Simulation summary

Within PBEsol on r2SCAN geometries, Ir_i in amorphous Y₂Si₂O₇ (charge state +2, E_F at midgap, averaged over the lowest-energy site of each cell) (remark: not checked against measurements; a learned potential made the glass; the glass settled further in some cells) is found to have a solution energy (against bulk Ir) of 4.36 eV and a solution energy (against a free Ir atom) of -4.01 eV. The reaction O-SiH(NMe2)2* + H2O → O-SiH(NMe2)(OH)* + HNMe2 (co-reactant's ligand exchange; following O-H* + SiH(NMe2)3 → O-SiH(NMe2)2* + HNMe2; the grafted Si is bonded to one O of the surface) on hydroxylated α-Al2O3(0001), with 15.3 bridging OH per nm² (1.37 nm² cell) was studied in HSE06-D3(BJ)//r2SCAN+rVV10, where its computed gap of the thin slab with its surface states (before the step) equals 4.94 eV, its highest occupied level of the slab (before the step, relative to vacuum) equals -5.63 eV, its lowest unoccupied level of the slab (before the step, relative to vacuum) equals -0.69 eV, its computed gap of the thin slab with its surface states (at the transition state) equals 4.95 eV, its computed gap of the thin slab with its surface states (after the step, with any gaseous product gone) equals 5.32 eV and its highest occupied level of the slab (after the step, with any gaseous product gone, relative to vacuum) equals -6.15 eV. the gas-phase protolysis MoO2(acac)2 + N2H4 → MoO2(NH2NH)(acac) + Hacac (Hacac: acetylacetone (enol), acac: acetylacetonate) was studied in ωB97X-D3(BJ), where its reaction entropy at 298 K and 1 bar equals 23.5 J/(mol K) and its zero-point contribution to the reaction enthalpy equals 0.9 kJ/mol. the splitting of surface-bound CH₃CH(CH₃)OH into surface-bound CH₃CH(CH₂)OH and H on the molybdenum (110) surface already carrying 2.3 cyclopentadienyl ligands per square nanometer (supercell area of 1.75 nm²) was studied in optB88-vdW//rev-vdW-DF2 (remark: the same calculation in rev-vdW-DF2 missed its lab check on clean surfaces' barriers), where its activation barrier from the adsorbed reactant equals 0.81 eV. The band of the antisymmetric C-H stretch of CH3 bonded to N (2 modes per cell) at the reacting site before the step NMe2* → MeN=CH2* + H* (earlier: NMe2 is adsorbed alone) on clean Ru(0001) surface (1.0 nm² surface cell) was studied in GGA-PBEsol, where its mean length of the stretching bonds equals 1.108 Å. SiHCl₃(a) → SiCl₃(a) + H(a) on Si-terminated TaSi₂(101̄2) predosed to a coverage of 6.5 I atoms/nm² (supercell area of 1.53 nm²) was studied in r2SCAN+rVV10//rev-vdW-DF2 (remark: the same calculation in rev-vdW-DF2 missed its lab check on clean surfaces' barriers; the surface itself rearranges; an adsorbed state may be short-lived; the barrier may be too high, as the path starts above the reactants' lowest state; the layer rearranges into a higher form than its reference, and a lower one may exist; the search may have missed a lower arrangement of the layer), where its activation barrier from the adsorbed reactant equals 3.29 eV. Within r2SCAN+rVV10, Ruddlesden-Popper Ba4Zr3O10 ((001) film at 0% biaxial strain, space group I4/mmm, the ideal Ruddlesden-Popper cell's axes a ≤ b) (remark: this method missed its lab check; r2SCAN+rVV10 missed a lab check of how strain shifts anatase's soft mode) is found to have a soft-mode frequency along a of 111 cm-1, a soft-mode frequency along b of 111 cm-1, a soft-mode frequency along c of 134 cm-1, a soft-mode share of the ionic permittivity along a of 0.58, a soft-mode share of the ionic permittivity along b of 0.58 and a soft-mode share of the ionic permittivity along c of 0.43. Within rev-vdW-DF2, interstitial N in the subsurface of Ni/Si-terminated NiSi(010) (lattice axes b < a < c, N coverage 5.2 nm⁻² (3 atoms per cell), most weakly bound adatom in its most stable site up to 2.15 Å deep, other adatoms remaining on the surface) is found to have a height of N above the clean surface's top atoms of -0.27 Å, a distance from N to the nearest Si of 1.74 Å, a distance from N to the nearest Ni of 1.88 Å, a distance from N to the nearest other N of the layer of 2.58 Å and a Bader charge of N of -1.78 e.